{"compound": "CsNa2TaSe3O", "space_group": "No. 8", "system": "external pressure of 3 GPa", "method": "mTASK", "theoretical smallest direct gap [eV]": 3.885}
{"compound": "Rb2MgIBr3", "space_group": "Immm", "method": "HSE06", "theoretical smallest direct gap [eV]": 4.669}